Computed values

LDA gives PtSrBaSi (No. 160) an enthalpy of formation of -0.7 eV atom⁻¹.
r2SCAN gives WS3 (P4/nmm) a V/N of 30 Å^3/atom.
PBEsol predicts that ZrHf₃ (No. 187) has an elastic stiffness c13 of 71.77 GPa, an elastic stiffness c33 of 199.3 GPa, an elastic stiffness c44 of 44.24 GPa, a ħω_p (directional average) of 3.838 eV, an in-plane Drude plasma frequency of 3.948 eV and a ħω_p,c of 3.607 eV.
PET-OMAD-S (machine-learned potential) predicts that MgCs₂I₃Cl (No. 71) has a V/N of 40 Å^3/atom.
PBEsol gives BiLaNa₂Te₄ (No. 10) a conduction-band effective mass of 0.23 m₀.
PET-OMAD-S (machine-learned potential) predicts that W₂GeSi₃ (No. 123) has a polycrystalline shear modulus in the Voigt-Reuss-Hill approximation of 161.5 GPa, a Hill-averaged Young's modulus of 385.0 GPa, an elastic stiffness c11 of 433.4 GPa, an elastic stiffness c12 of 65.03 GPa, an elastic stiffness c13 of 98.70 GPa and an elastic stiffness c33 of 492.3 GPa.
r2SCAN gives Sn₂InCu₆Rh₃ (No. 12) a density ρ of 10.15 g/cm3, a mean NN distance of 2.689 angstrom, a unit cell dimension a of 9.496 angstrom, a length of lattice vector b of 5.392 angstrom, a c-axis length of 6.663 angstrom and an interaxial angle β in the conventional cell of 91.24 °.
Stillinger-Weber (force field) predicts that zinc blende cadmium selenide (uniaxial ε_[111] = +3%, ε_⊥ = 0) has a strain energy of 7.644 meV/atom and a σ (uniaxial, tension positive) of 2.905 GPa.
PBEsol gives AlPtSr (No. 189) (remark: without LO-TO splitting) a highest-frequency Γ mode without LO–TO splitting of 311 cm⁻¹.
PBEsol gives TlPt₂Hf₂Sb (No. 122) an enthalpy of formation of -0.8 eV atom⁻¹.
sX-LDA predicts that MgY2ScN (P4/mmm) has a N(E) within ~0.2 eV of E_F of 0.527 states/eV per atom.
WC gives AuCu2VSe4 (P-42m) a calculated bandgap of 0.5 eV.